DFT results

Crystal; Space group; Theory; Shear modulus (Hill average) [GPa]; Young's modulus (Hill average) [GPa]; Elastic constant C11 [GPa]; Elastic constant C12 [GPa]; Elastic constant C13 [GPa]; Elastic constant C33 [GPa]
tetragonal strontium aluminum selenide Sr3Al2Se6; I4/mmm; MACE-MPA-0 (machine-learned potential); 15.41; 41.70; 61.32; 50.24; 27.06; 93.77